DFT results

1. CaIn2As in Amm2: r2SCAN+rVV10 quadrupole coupling size (As) 121 MHz, highest NQR line (As) 65.1 MHz
2. C3H11Br3InNSi in P21/c, No. 14: r2SCAN+rVV10 quadrupole coupling size (In) 42.3 MHz, highest NQR line (In) 6.98 MHz, field gradient Vzz (Si) 7.18 ×10²¹ V/m², field gradient's asymmetry (Si) 0.05